Simulation summary

Calculations on the (11$\bar{2}$0) surface of BiLuO$_{3}$ (R3c, no. 161) (slab thickness = 5.9 Å) with HSE06 yield a surface energy σ of 0.7 J/m2.

With HISS, we obtain for Ba7F12Cl2 (P-6) a computed largest gap near E$_{F}$ of 8.272 eV and a computed electronic gap between occupied and empty levels of 8.272 eV.

With r2SCAN, we obtain for a neutral Ga monovacancy (V$_{Ga}$) in AlGaBAs$_{3}$ (Imm2, no. 44) (54 atoms per supercell) a computed largest gap near E$_{F}$ of 0.634 eV and a computed electronic gap between occupied and empty levels of 0.000 eV.

Calculations on Ag$_{2}$Te$_{2}$Se (P$\bar{1}$, no. 2) with r2SCAN-L yield a computed electronic gap between occupied and empty levels of 0.000 eV.

With HISS, we obtain for Co2Ge3O8 (C2/m) a magnetic moment of 0.5 Bohr magnetons per atom.

With PET-OMAD-S (machine-learned potential), we obtain for Hg2ZnCd7S4Se6 (Cm) a G$_{H}$ of 16.07 GPa, a Hill Young's modulus E$_{H}$ of 43.92 GPa, a Γ-point frequency of the computational cell's topmost phonon branch of 297.2 cm-1, a mixing enthalpy with respect to R3m HgZn$_{4}$S$_{2}$Se$_{3}$ and R3m HgCd$_{4}$S$_{2}$Se$_{3}$ of 1.809 meV per atom, a Voigt-Reuss-Hill Poisson ratio ν$_{VRH}$ of 0.367 and a polycrystalline P-wave velocity of 3.606 km/s.

Calculations on W$_{3}$IrO$_{8}$ (Immm, no. 71) with vdW-DF-cx (remark: doubtful: it includes the strain energy of another functional's geometry) yield a mixing enthalpy with respect to P42/mnm IrO$_{2}$ and P42/mnm WO$_{2}$ of 22.10 meV per atom.

With HSE06, we obtain for a neutral H interstitial (H$_{i}$) in Sn$_{4}$Ir$_{4}$Sr$_{3}$ (I$\bar{4}$2m, no. 121) (33-atom supercell, referenced to the pure elements) (remark: doubtful: it includes the strain energy of another functional's geometry) a formation energy of -0.2 eV.

Calculations on ordered CrAl$_{0.5}$In$_{0.5}$Se$_{3}$ (Cm, no. 8) with rev-vdW-DF2 yield an electron band mass of 0.77 m_e.

With LDA+U, we obtain for a Ta-on-Mg substitution (Ta$_{Mg}$) in calcium titanate-type Al$_{2}$MgO$_{4}$ (substituted fraction x = 1/10) a total magnetic moment per cell of 1 μB and a maximum local spin moment of 0.658 μB.

Calculations on a slab cut parallel to the (100) plane of WV (~8 Å thick, outermost V replaced by Ta) with r2SCAN yield a density of states N(E) averaged over approximately E$_{F}$ ± 0.2 eV of 0.991 states/eV per atom.

With rev-vdW-DF2, we obtain for a Cd-on-Nb substitution (Cd$_{Nb}$) in cubic Laves phase Cr$_{2}$Nb (substituted fraction x = 1/8) (remark: doubtful: it includes the strain energy of another functional's geometry) a substitution energy E$_{sub}$ of 1.3 eV.

Calculations on a neutral Rh monovacancy (V$_{Rh}$) (site 3 of 3) in Rh$_{4}$MnLa$_{2}$Ge$_{3}$ (P$\bar{4}$m2, no. 115) (30-atom supercell, referenced to the pure elements) with HSE06 (remark: not the ground state; doubtful: it includes the strain energy of another functional's geometry) yield a formation energy of 1.7 eV.

With r2SCAN+D3(BJ), we obtain for an I-on-Te substitution (I$_{Te}$) in Sb$_{2}$Se$_{2}$Te (R$\bar{3}$m, no. 166) (substituted fraction x = 1/7) a substitution energy E$_{sub}$ of 0.0 eV.

With PBEsol, we obtain for a Se-on-Cl substitution (Se$_{Cl}$) (next to 1 Au) in double perovskite AuAgCs$_{2}$Cl$_{6}$ (I4/mmm, no. 139) (substituted fraction x = 1/18) a total magnetic moment per cell of 1 μB and a maximum local spin moment of 0.464 μB.

Calculations on a Ni-on-Pd substitution (Ni$_{Pd}$) in PdYCa$_{2}$Sr (P2/m, no. 10) (substituted fraction x = 1/6) with r2SCAN yield a density of states N(E) averaged over approximately E$_{F}$ ± 0.4 eV of 0.838 states/eV per atom.

With r2SCAN+rVV10, we obtain for a Cd-on-Te substitution (Cd$_{Te}$) in β-GaTe (substituted fraction x = 1/16) (remark: doubtful: it includes the strain energy of another functional's geometry) a substitution energy E$_{sub}$ of 2.5 eV.

Calculations on the (010) surface of IrLaCa$_{2}$ (Pnma, no. 62) (slab thickness = 9.6 Å) with mBEEF (remark: doubtful: it includes the strain energy of another functional's geometry) yield a surface energy σ of 0.5 J/m2.

Calculations on Zr$_{6}$GeBi$_{2}$ (P$\bar{6}$2m, no. 189) with PBEsol yield a density of states N(E) averaged over approximately E$_{F}$ ± 0.2 eV of 0.511 states/eV per atom, a G$_{H}$ of 54.33 GPa, a Hill Young's modulus E$_{H}$ of 141.0 GPa, a stiffness matrix element C11 of 188.9 GPa, a stiffness matrix element C12 of 93.50 GPa and a stiffness matrix element C13 of 77.15 GPa.

Calculations on a F-on-O substitution (F$_{O}$) in Eu$_{2}$OI$_{2}$ (Ibam, no. 72) (substituted fraction x = 1/6) with r2SCAN (remark: doubtful) yield a total magnetic moment per cell of 84.73 μB and a maximum local spin moment of 6.807 μB.

With M05-2X, we obtain for a Rh-on-In substitution (Rh$_{In}$) in rhombohedral In$_{2}$O$_{3}$ (substituted fraction x = 1/12) a computed electronic gap between occupied and empty levels of 5.828 eV.

Calculations on Sn$_{3}$AlCa$_{4}$ (I4/mcm, no. 140) with PBEsol yield a V/N of 27 Å³ per atom.

Calculations on the (11$\bar{2}$0) surface of PtIrMg$_{4}$Si$_{2}$ (P$\bar{6}$m2, no. 187) (slab thickness = 6.3 Å) with r2SCAN yield a mean distance to the closest neighbouring atom of 2.572 angstrom, an extent of the slab's atomic coordinates along the surface normal of 4.780 angstrom and a minimum interatomic distance of 2.297 angstrom.

Calculations on Fe$_{2}$RuCaBa$_{2}$O$_{9}$ (P$\bar{3}$m1, no. 164) with r2SCAN+SOC yield a density of states N(E) averaged over approximately E$_{F}$ ± 0.4 eV of 0.190 states/eV per atom, a maximum local spin moment of 3.678 μB and a maximum absolute m$_{orb}$ over all atomic sites of 0.018 μB.

With SevenNet-l3i5 (machine-learned potential), we obtain for BeMn$_{3}$Se$_{4}$ (P$\bar{4}$3m, no. 215) (remark: not the ground state) a speed of sound (shear waves, polycrystal) of 1.856 km/s and an elastic Debye temperature θ$_{D}$ of 217.0 K.

Calculations on the (001) surface of SnTi$_{4}$Te$_{8}$ (F$\bar{4}$3m, no. 216) (slab thickness = 5.6 Å) with HSEsol (remark: doubtful: this k-mesh is coarse for a metal) yield an electron affinity (EA) of 4.7 eV.

Calculations on a nanosheet of ordered MoS$_{0.5}$Se$_{1.5}$ (Pmc2$_{1}$, no. 26) (1L) with LDA (remark: doubtful) yield an E$_{vac}$ − E$_{VBM}$ of 6.0 eV.

Calculations on the (110) surface of MgInBi (F-43m) (12.4 Å film) with SG4 yield a surface energy σ of 0.5 J/m2.

With r2SCAN, we obtain for Cr substituting for Sc in MgScInS4 (Imma) (1 in 4) a computed largest gap near E$_{F}$ of 1.117 eV and a computed electronic gap between occupied and empty levels of 1.117 eV.

With HSE06, we obtain for a Nb-on-Zr substitution (Nb$_{Zr}$) in ordered Hf$_{0.5}$Zr$_{0.5}$Sb$_{0.5}$As$_{0.5}$ (P6$_{3}$mc, no. 186) (substituted fraction x = 1/8) a density of states N(E) averaged over approximately E$_{F}$ ± 0.4 eV of 0.234 states/eV per atom.

With PBEsol, we obtain for LaSeO (Cmce, no. 64) (remark: doubtful) a hole effective mass m$_{h}$* harmonically averaged over directions of 0.554 m_e.

With SCAN+rVV10, we obtain for a Sc-on-Mg substitution (Sc$_{Mg}$) in chalcopyrite MgSiAs$_{2}$ (I$\bar{4}$2d, no. 122) (substituted fraction x = 1/16) (remark: doubtful: it includes the strain energy of another functional's geometry) a substitution energy E$_{sub}$ of 0.4 eV.